| Crystal | Space group | System | Functional | Remark | Result |
|---|---|---|---|---|---|
| SiO2 on (110)-oriented Si | - | Si dangling bond (backed by three Si, a centre of the Pb family) with added F near the interface, 0.9 Å from interface 2 on the Si side | HISS | one site in one model; shallow levels aren't counted; a lower structure may be missing | most stable charge state over the full Si bandgap 0.00 e |
| monoclinic HfO2 | P21/c | Sn on Hf's site next to Y on Hf's site, charge 0, spin 1/2, about C1 symmetry, nucleus: O with 3 Hf at 2.05 to 2.13 Å, 2.74 Å from the atom with the most spin | DD-PBE0 on HSE06 geometries | the sign means little, as η is near 1 | ¹⁷O nuclear quadrupole coupling e²Qq/h -0.60 MHz |
| (101) surface of α-cristobalite SiO2 with 4.9 Q³ silanols per nm² | - | reaction O-SiHCl2* + H2O2 → O-SiHCl(OOH)* + HCl (co-reactant's ligand exchange; following O-H* + SiHCl3 → O-SiHCl2* + HCl; the grafted Si is bonded to one O of the surface), A_cell = 1.63 nm² | r2SCAN+rVV10 | - | ΔE_ZPE for the forward barrier from the adsorbed state -0.06 eV; zero-point energy correction to the transition-state energy relative to the separated reactants 0.02 eV; vibrational zero-point contribution to the adsorption energy ΔE_ads in the pre-reaction complex 0.08 eV; ZPE correction to the reaction energy from separated reactants to separated products -0.06 eV |
| the aqueous cleavage of the Si-N bond of Si(SiH3)3-NHSiH3 (a cluster model of silicon-rich nitride) by HF | - | 3 further explicit waters, etchant at 1 mol/L, associative path | B3LYP-D4/C-PCM | this method missed its lab check; ωB97M-V's Si-N barriers are far below those from measured etch rates | ΔG at 25 °C from the lower to the upper of the two points defining the ωB97M-V barrier 65.1 kJ/mol |
| Mn monomer on bare TaC(100) | - | - | r2SCAN+rVV10 | - | shortest distance to an C atom at the transition state of the lowest-barrier hop 2.47 Å; height above the topmost atom of the clean surface at the saddle point of the lowest-barrier hop 1.97 Å; QTAIM (Bader) charge at the saddle point of the lowest-barrier hop 0.29 e; magnitude of the Hirshfeld atomic spin population N↑ − N↓ of the adatom at the easiest hop's saddle point 4.62 μ_B |
| IrH(PF3)4* → IrH(PF3)3* + PF3* on Ir(111) precovered with 5.0 O atoms/nm² | - | slab cell with a surface area of 1.61 nm² | harmonic transition-state theory on optB88-vdW//rev-vdW-DF2 | the same calculation in rev-vdW-DF2 missed its lab check on clean surfaces' barriers; any barrier to entering the layer is left out; the saddle is mainly another motion than the bond's breaking; may be too fast, as any rise to the separated fragments isn't counted | log10 γ (reaction probability per gas-phase collision with the surface, no blocking by the layer, 300 °C) -6.4 |
| InP | F-43m | (111) surface, 20.5 Å slab, relaxed in the 1×1 cell, cut between atomic planes 2.56 Å apart, with In outermost on one side and P on the other, on the side cut with P outermost, for the In atom 0.73 Å below the outermost atom | r2SCAN | may depend on the slab's thickness | z − z_bulk (z along the outward surface normal) 0.05 Å; in-plane shift Δr∥ from the bulk lattice site 0.00 Å; Bader charge 0.94 e; shortest indium-phosphorus distance 2.519 Å; site-resolved magnetic moment 0.00 μ_B |
| MoC | No. 187 | Sn_Mo defect | RPBE on r2SCAN geometries | not checked against measurements | solution energy of Sn relative to bulk Sn and bulk Mo 5.28 eV |
| monoclinic ZrO2 | - | Nb_Zr-Cl_O complex, charge +1, spin 1/2, on the O site with 3 Zr at a mean 2.09 Å, about C1 symmetry, nucleus: O with 1 Nb at 2.12 Å and 3 Zr at 2.18 to 2.43 Å, 2.12 Å from the atom with the most spin | HSE06 | - | principal component of A(¹⁷O) with the smallest absolute value 3.30 MHz; ¹⁷O principal hyperfine coupling constant (middle by magnitude) 3.93 MHz; oxygen-17 hyperfine interaction tensor eigenvalue farthest from zero -4.92 MHz; core contribution to the ¹⁷O Fermi contact term 0.46 MHz |
| amorphous HfO2 on an amorphous SiO2 substrate | - | interstitial O (charge -2; 1.4 Å into the amorphous SiO2 from the interface; nearest its centre are O at 0.0 Å, Si at 1.6 Å and Hf at 2.0 Å) in a stack | PBEsol on HSE06 geometries | atoms' shifts narrowly missed their lab check; one small model of the interface; includes a wider rearrangement of the stack | initial-state shift in the 1s binding energy of one oxygen atom caused by the defect centered 3.0 Å away -0.46 eV; initial-state shift in the 1s binding energy of one oxygen atom caused by the defect centered 3.2 Å away -0.17 eV; initial-state shift in the 2p binding energy of one silicon atom caused by the defect centered 3.3 Å away -0.54 eV; initial-state shift in the 1s binding energy of one oxygen atom caused by the defect centered 3.3 Å away -0.43 eV; initial-state contribution to the defect-induced O 1s binding-energy shift ΔEB of an individual atom 3.4 Å from the defect center (algebraically lower of 2 distinct shifts at that distance) -0.46 eV; change in O 1s binding energy on introducing the defect (initial-state model, single atom, higher in value of 2 kinds of site 3.4 Å from the defect centre) -0.33 eV |
| hydrolysis of the Sc–N bond in the ScN cluster model ScCl2(H2O)-NHSc(OH)2(H2O) by H2O in aqueous solution | - | microsolvated by 3 additional waters, hydrolysis in pure water | ωB97M-V/C-PCM//B3LYP-D4 | this method missed its lab check; the metal has fewer neighbors than in many solids, so may react far more easily than its film; the metal may hold too few waters; ωB97M-V's barriers on metals are below measured ones; forms with a further bridge, which can be much lower, were left out | overall free-energy barrier ΔG‡ (25 °C, largest climb from the reactants or any earlier minimum) 73.2 kJ/mol; decadic logarithm of the Eyring–Polanyi rate per bond in s⁻¹ at 25 °C in neat water 0.0 |
| reaction Ni(dmap)2* → Ni(CH3N(CH3)CHCH(CH3)O)(dmap)* + H* on Ni/Si-terminated NiSi(111) precovered with 1.3 dmap per nm² | - | 1.54 nm² cell, dmap: 1-dimethylamino-2-propoxide | rev-vdW-DF2 | further bonds break past the saddle | C-H bond length in the transition state (breaking bond) 1.91 Å; rigid-slab imaginary frequency at the first-order saddle point, given as a positive number 402 1/cm; net Bader charge on the adsorbate in the activated complex -1.55 e; ΔE_ZPE‡ for the forward reaction -0.20 eV |
| SiHN(CH3)2_ads → N(CH3)2_ads + SiH_ads on ScSi(010) (Sc/Si-term., c < a < b) | - | - | harmonic transition-state theory on optB88-vdW//rev-vdW-DF2 | the same calculation in rev-vdW-DF2 missed its lab check on barriers | log10 of the forward rate coefficient in s⁻¹ at 200 °C 10.5; log10 of the forward rate coefficient in s⁻¹ at 300 °C 11.0; log10 of the forward rate coefficient in s⁻¹ at 400 °C 11.4; base-10 logarithm of the per-site reverse rate constant in s⁻¹ at 300 °C and unit coverages 5.8 |
| oxygen interstitial in low-density a-InGaZnO4 with a density of 5.53 g cm⁻³ | - | defect charge -1, two Ga–O bonds of 1.85 and 1.87 Å and one Zn–O bond of 1.88 Å | r2SCAN | a learned potential made the glass | net atomic charge of that O from Bader analysis -1.33 e |
| GaN, layered hexagonal, buckling suppressed by constraint, cation-site dopants Be (4.17%) and Ge (4.17%) | - | fully relaxed, single Ga44Be2Ge2N48 SQS | LDA | the same calculation in HSE06 missed its lab check | calculated band-gap energy (counting any defect levels) 1.66 eV |
| BSG (Si30B8O72, B:Si = 4:15) | - | reaction B-O + HCl → B-Cl + H-O of one molecule with one B-O bond, site-averaged over 3 representative bonds | rev-vdW-DF2 on r2SCAN+rVV10 geometries | barely checked against measurements; the glass is a bond-switching model; probably about 0.2 eV too low, to judge by coupled cluster on molecules; at some sites the attacked bond doesn't fully break | relative TS energy ΔETS (w.r.t. the gas-phase reactant and guest-free glass) 0.89 eV; activation energy Ea from the lowest-energy pre-reaction state at the bond 1.01 eV |